First-principles data

At the r2SCAN+D3(BJ) level, Si substituting for P in Pd3P2S8 (P-3m1) (1 in 4) (remark: doubtful: the moment doesn't fit the electron count, so bands are partly filled on this k-mesh) shows a cell spin magnetic moment of 0.778 Bohr magnetons and a largest on-site spin moment of 0.162 Bohr magnetons.